1. beta-Ga2O3, C–vacancy complex (CO–VO), first O site 3-coordinate by Ga, mean 1.91 Å, second O site 4-coordinate by Ga, mean 2.01 Å, spin-only moments 1 μB (charge +1) and 0 μB (charge 0), charge 0 in a higher-lying local minimum: HISS + one-dimensional multiphonon theory with HSE06 coupling (remark: one charge is never the lowest (negative U); other routes probably dominate; such values missed their lab check badly, and real capture can be far faster) direct multiphonon capture cross-section at 300 K (electron capture at charge +1) 1.2e-15 cm²
2. amorphous mixed oxide of indium, gallium and zinc in the atomic proportions 5:1:6, O atom (neighbours Zn at 1.94 Å (which has 4 O), Zn at 1.96 Å (4 O), In at 2.10 Å (6 O); 3.28 Å from the defect) at an O vacancy holding one H (charge 0; as H on metal; the missing O was bonded to 2 In and 2 Zn; nearest metals In at 1.7 Å, In at 2.1 Å, Zn at 2.5 Å, Zn at 2.7 Å and Zn at 2.9 Å): r2SCAN meta-GGA (remark: not checked against measurements; a learned potential made the glass; it may ionize in a larger cell; this form is never the stable one in HSE06) isotropic ¹⁷O hyperfine coupling -32.1 MHz, principal ¹⁷O hyperfine value (smallest in size) -23.6 MHz, principal ¹⁷O hyperfine value (middle in size) -23.6 MHz, principal ¹⁷O hyperfine value (largest in size) -49.0 MHz
3. cleavage of the Si-O bond in the hydrogen silsesquioxane model cluster SiH2(OSiH3)-OSiH3 by aqueous H3PO4, 3 extra explicit H2O, [etchant] = 1 M, associative pathway: r2SCAN-D4/SMD//B3LYP-D4 (remark: this method missed its lab check) Gibbs energy of the product complex relative to the separated reactants (25 °C) 23.4 kJ/mol
4. gas-phase ligand exchange Sc(Me-amd)3 + BH3 → ScH(Me-amd)2 + BH2N(C(CH3)(NCH3))(CH3), Me-amd: N,N'-dimethylacetamidinate: ωB97M-V//ωB97X-D3(BJ) (remark: not checked against measurements; a lower saddle may exist) transition-state enthalpy at 298 K (relative to the separated reactants, singlet path, step 1 of 2) -11.0 kJ/mol
5. gaseous Cu(nacnac)(NCMe), name: (acetonitrile)(N,N'-dimethyl-2,4-pentanediiminato)copper: binary-encounter-Bethe (BEB) theory on Hartree-Fock orbitals with an ωB97M-V threshold (remark: not checked against measurements) peak total electron-impact ionization cross section 28.7 Å², electron energy at the peak of the ionization cross section 86 eV
6. amorphous mixed oxide of indium, gallium and zinc in the atomic proportions 2:3:1, In atom (with a share of the trapped electrons; neighbours O at 2.18, 2.21, 2.22 and 2.22 Å; H at 2.14 Å; nearest metal Ga at 2.60 Å; 1.55 Å from the defect) at an O vacancy holding one H (charge -1; as H on metal; the missing O was bonded to 1 In, 2 Ga and 1 Zn; nearest metals In at 1.6 Å, Ga at 2.0 Å, Ga at 2.1 Å, Zn at 2.7 Å and Ga at 3.5 Å): HSE06 ΔSCF on r2SCAN geometries (remark: not checked against measurements; a learned potential made the glass; it may ionize in a larger cell; metals trap two of the electrons, and in HSE06 such forms are almost never as stable as charge +1; without the cell's charged background, about 0.2 eV higher per unit of positive charge) core-level In 3d binding-energy shift (relative to its element's mean in the defect-free film) -0.65 eV
7. excess oxygen atom in a-Hf41Si11N48, most favorable site in a single supercell, 2.04, 2.04 and 2.22 Å from nearby Hf atoms, zero-point energy not included: RPBE on rescaled r2SCAN geometries (remark: not checked against measurements; a learned potential made the glass) solution energy at the most stable site (per atom, from triplet O2 gas) -5.11 eV
8. NH3 on Se's site in free-standing monolayer 2H-WSe2: rev-vdW-DF2 (remark: such values missed their lab check) transition level above valence band (+2/+1) 0.05 eV, transition level below conduction band (+2/+1) 1.55 eV, transition level relative to the vacuum level (+2/+1) -5.27 eV
9. N diffusion into the Si-terminated (112) surface of tetragonal WSi2, most weakly bound N adatom at a coverage of 4.8 atoms/nm² (4 per cell), the rest remaining adsorbed, from its most stable surface site to its most stable subsurface site within 2.15 Å of the surface: rev-vdW-DF2 + harmonic transition-state theory (remark: not checked against measurements; the saddle leads to a state with a displaced host atom) log10 of the rate constant in s⁻¹ (200 °C) -6.6, log10 of the rate constant in s⁻¹ (300 °C) -3.2, log10 of the rate constant in s⁻¹ (400 °C) -0.8
10. Cu(100) (clean surface), C atom (bonded to H and 2 O) of intact adsorbed HCOOH, 0.99 nm⁻² coverage: r2SCAN ΔSCF on r2SCAN+rVV10 geometries core-level C 1s binding energy (from the Fermi level, calibrated to one measured line) 287.67 eV
11. hydroxylated alpha-Al2O3 (0001) surface with 15.3 bridging OH groups per square nanometre, reaction O-AlMeCl* + O3 → O-AlCl(CH2-OOOH)* (oxidant's insertion; following O-H* + AlMe2Cl → O-AlMeCl* + CH4; the grafted Al is bonded to one O and two OH of the surface), A = 1.37 nm² per surface cell: r2SCAN+rVV10 (remark: not checked against measurements) adsorption energy before reaction (negative if bound) -0.53 eV, reaction energy (from the separated reactants to the product) -2.30 eV
12. gas-phase dissociation SbH(NEtMe)2⁺ → SbH(NEtMe)⁺ + NEtMe: ωB97M-V//ωB97X-D3(BJ) (remark: not checked against measurements) dissociation energy at 0 K 1.68 eV
13. 4H-SiC (P63mc), P on Si's site next to a vacancy of Si, on the hexagonal site of Si and the quasi-cubic site of Si, net spin 2 μB at charge -1 and 1 μB at charge -2: r2SCAN meta-GGA (remark: such values missed their lab check) emission width at 0 K (hole capture at charge -2) 0.36 eV
14. a-InZnO (In:Zn = 2:1), O atom (bonded to 2 In and 2 Zn; 2.88 Å from the defect) at an O vacancy holding one H (charge +1; as H on metal; the missing O was bonded to 3 In and 1 Zn; nearest metals In at 2.0 Å, Zn at 2.2 Å, In at 2.2 Å, In at 2.7 Å and Zn at 3.3 Å): r2SCAN meta-GGA (remark: such values missed their lab check; a learned potential made the glass) quadrupole coupling C_Q of ¹⁷O 3.16 MHz, field-gradient asymmetry η 0.60
15. the gas-phase abstraction TiCl4 + GeH3 → TiCl3 + GeH3Cl: CCSD(T)//ωB97X-D3(BJ) (remark: the same calculation in ωB97M-V missed its lab check on transition metals' reaction enthalpies) reaction enthalpy at 298 K -35.6 kJ/mol
16. bare monoclinic ZrO2(-111), C atom (bonded to 2 H, N and C; one of 3 alike) of intact adsorbed Zr(NEtMe)4, coverage 0.75 per nm²: PBEsol ΔSCF on r2SCAN+rVV10 geometries (remark: not checked against measurements) core-level C 1s binding-energy shift (relative to C bonded to 2 H, N and C in gaseous Zr(NEtMe)4) -0.48 eV
17. substrate-free Hf0.5Zr0.5O2 film 6 cation layers thick, cut parallel to the (001) plane of the monoclinic P21/c crystal, Hf and Zr in alternate planes, 2×1 cell, bare, doped with 1 Mg for Hf and 1 O vacancy per 53 Å² cell, dopants in the outermost cation layer at the face with the lower vacuum level before doping: r2SCAN+rVV10 (remark: not checked against measurements; the k-mesh can miss a band edge) ionisation energy (face with the higher vacuum level before doping) 7.96 eV, ionisation energy (face with the lower vacuum level before doping) 6.90 eV, electron affinity (face with the higher vacuum level before doping) 3.75 eV, electron affinity (face with the lower vacuum level before doping) 2.69 eV, theoretical band gap (counting any surface states) 4.21 eV
18. amorphous In-Zn oxide (In:Zn = 1:2), Zn atom (bonded to 4 O at 1.93 to 2.05 Å), defect-free, quenched sample 4: r2SCAN with semicore states (remark: such values missed their lab check; a learned potential made the glass) quadrupole coupling C_Q of ⁶⁷Zn -21.9 MHz
19. aqueous cleavage of the Ge-O bond of Ge(GeH3)2(OH)-OGeH3 (a cluster model of germanium's native oxide) by H2O2 (keeping its O-O bond), 3 extra explicit H2O, [etchant] = 1 M, associative pathway: r2SCAN-D4/SMD//B3LYP-D4 (remark: this method missed its lab check) Gibbs energy barrier at 25 °C (largest rise from the reactants or any minimum reached first) 68.7 kJ/mol, log10 of the Eyring rate per bond in s⁻¹ (25 °C, 1 mol/L of etchant) 0.8
20. Ga1 P1 (#216), primary knock-on gallium atom, T = 0 K, N = 144 atoms, CN = 4 (P), PKA direction [0.27 -0.77 1], 48° off the PKA→P bond vector, impact parameter b = 0.9 Å to Ga 3.8 Å ahead: r2SCAN molecular dynamics (remark: not checked against measurements) threshold displacement energy (for any lasting damage) 12.5 eV, threshold displacement energy (for a Frenkel pair, not necessarily of the struck atom) 12.5 eV
21. Aurivillius-phase SrBi2Ta2O9 (#36), Ar interstitial (Ar_{i}): HSE06 hybrid DFT (remark: the carriers may be the host's own; a lower state may be missing; this method missed its lab check) lowest stable charge 0.00 e
22. interstitial C near the interface of nitrided SiO2 on 4H-SiC(11-20), defect bonded to 1 O and 1 Si at q = +2 and to 1 O and 2 Si at q = -1, located in amorphous SiO2 5.3 Å from interface 2: HISS (remark: one site in one model; includes a wider rearrangement of the stack; the same calculation in HSE06 missed its lab check) transition level above valence band of 4H-SiC (+2/0) 0.40 eV
23. a-In2O3, O atom (bonded to 3 In; 3.61 Å from the defect) at two interstitial H from a split H2 (charge 0; as one H on metal and a hydroxyl; the metals nearest to either H are In at 1.9 Å, In at 2.1 Å, In at 2.6 Å, In at 2.6 Å and In at 3.1 Å): HSE06 on r2SCAN geometries (remark: such values missed their lab check; a learned potential made the glass; includes a lasting rearrangement of the glass) quadrupole coupling C_Q of ¹⁷O 2.62 MHz
24. CH on Ni-terminated δ-Ni2Si(100) (b < a < c setting) with 13.4 Si nm⁻² preadsorbed, in-plane cell area 1.05 nm²: rev-vdW-DF2 shortest bond from adsorbate C to surface Si 1.91 Å, C-H bond length within the adsorbate 1.10 Å